YNa2KCl6 (No. 148) by PET-MAD-S 1.6+D3(BJ) (machine-learned potential) => Debye temperature from elastic wave velocities 198.5 K
Al2KCsTe4 (No. 5) by PET-OMAD-S (machine-learned potential) => Debye temperature from elastic wave velocities 110.3 K